Simulation summary

r2SCAN meta-GGA run on Zr2Ir2NiCuAl2 [P-4m2], Hf substituting for Zr, 12.5% Hf finished: lattice constant a = 4.424 Å, unit cell dimension c = 6.252 Å, mean dopant–neighbour distance over the 8 closest atoms = 2.682 Å, relative change in mean atomic volume = -0.215 %
rVV10 run on FeCl4 [Cmmm], Vac_Cl^{0} (1-fold site), 40-site supercell finished: net magnetic moment of the simulation cell (spin only) = 3 μ_B, highest spin magnetic moment among all atomic sites = 3.656 μ_B
DFT-LDA run on SnAgNi2 (100) surface [Ama2], 8.8 Å slab (remark: doubtful: it includes the strain energy of another functional's geometry) finished: γ_surf = 1.33 J m-2
r2SCAN+rVV10 run on MoTiS2Te2 [P-6m2], Sb_Mo, 1-in-4 replacement finished: lattice constant a = 3.506 Å, unit cell dimension c = 13.12 Å, mean dopant–neighbour distance over the 6 closest atoms = 2.648 Å, relative change in mean atomic volume = 5.369 %
r2SCAN+rVV10 run on wolframite-type TaScO4, Al_Sc, 1-in-4 replacement finished: energy of substitution = 2.10 eV
SCAN+rVV10 run on ScRbO2, film, in (110) orientation,, ~10 Å thick, indexed on the ordered crystal's axes, outermost Rb replaced by Cs finished: conduction band minimum below the vacuum level = 1.23 eV
TASK run on Al3MoNbTi3 [P4mm] finished: density of states within about 0.4 eV of the Fermi energy = 0.839 states/eV per atom
MS1 run on Sn4AuNi2 [R-3m], Mo_Au, 1-in-4 replacement finished: density of states within about 0.4 eV of the Fermi energy = 0.410 states/eV per atom
BLYP run on Ca2Pt2Cd, (010) film, about 9 Å thick, with Au for the outermost Pt finished: vacuum work function = 3.01 eV
HSE06 hybrid DFT run on AgCs3F4 [Immm], Vac_Ag^{0}, 32-site supercell finished: calculated widest DOS gap near the Fermi level EF = 3.386 eV, calculated energy of the lowest unoccupied state relative to the highest occupied state = 0.574 eV, net magnetic moment of the simulation cell (spin only) = 1 μ_B, highest spin magnetic moment among all atomic sites = 0.577 μ_B
BEEF-vdW run on Ga4InAsSb4 (11-20) surface [R3m], 4.3 Å slab finished: valence band maximum below the vacuum level = 5.12 eV
PET-OMAD-S (machine-learned potential) run on InNb6S8 [P3], Vac_S^{0} (site 2 of 4), 30-atom supercell, elemental reference states finished: ΔEf = 3.46 eV
r2SCAN+SOC run on NbNaCs2OF5 [I4mm] (remark: doubtful: the average over energy may be far from the value at the Fermi level itself, and can even change the other way) finished: density of states within about 0.4 eV of the Fermi energy = 0.281 states/eV per atom
DFT (PBEsol) run on ZnLi4N2 [R-3m] finished: ε(0) = 9.8
r2SCAN meta-GGA run on La6NSe3S2 (010) surface [C2/m], 12.3 Å slab finished: γ_surf = 0.93 J m-2
DFT (PBEsol) run on Ir2TaTi (110) surface [P4/mmm], 8.2 Å slab finished: density of states within about 0.2 eV of the Fermi energy = 0.876 states/eV per atom